Within DD-PBE0 on HSE06 geometries, Hf_Zr-C_O in monoclinic ZrO₂ (charge -1, spin 1/2, on the O site with 4 Zr at a mean 2.21 Å, about C1 symmetry, nucleus: Zr with 6 O at 2.06 to 2.33 Å and 1 C at 2.19 Å, 2.19 Å from the atom with the most spin) (remark: this charge is never the stable one) is found to have an e²qQ/h (⁹¹Zr) of -26.5 MHz and a spin density integrated over the atom's Voronoi cell of 0.024 electrons.
W_Hf in HfZrO₄ in Pc, No. 7 (polar orthorhombic phase, Hf and Zr in alternate (001) planes, charge 0, spin 1, about C1 symmetry, nucleus: Zr with 7 O at 2.04 to 2.26 Å, 3.44 Å from the atom with the most spin) was studied in r²SCAN on HSE06 geometries (remark: not checked against measurements), where its e²qQ/h (⁹¹Zr) equals 20.1 MHz.
Within DD-PBE0 on HSE06 geometries, Zr_Al-Sc_Al in AlN (charge 0, spin 1/2, about C1 symmetry, nucleus: Zr with 4 N at 2.04 to 2.12 Å, part of the defect and with the most spin) (remark: not checked against measurements) is found to have an e²qQ/h (⁹¹Zr) of 33.1 MHz.
Within DD-PBE0 on HSE06 geometries, N_O-N_O in zircon (ZrSiO₄) (charge -1, spin 1/2, about C1 symmetry, nucleus: Zr with 2 N at 2.04 to 2.26 Å and 6 O at 2.17 to 2.38 Å, 2.26 Å from the atom with the most spin) (remark: this charge is never the stable one) is found to have an e²qQ/h (⁹¹Zr) of -43.3 MHz and a spin density integrated over the atom's Voronoi cell of -0.023 electrons.
Within r²SCAN on HSE06 geometries, Zr_Y-Ca_Y in cubic Y₂O₃ in Ia3̄, No. 206 (charge -1, spin 1/2, on the Y site with 6 O at a mean 2.28 Å and the Y site with 6 O at a mean 2.28 Å, about C1 symmetry, nucleus: Zr with 6 O at 2.14 to 2.29 Å, part of the defect and with the most spin) (remark: not checked against measurements) is found to have an e²qQ/h (⁹¹Zr) of -24.7 MHz.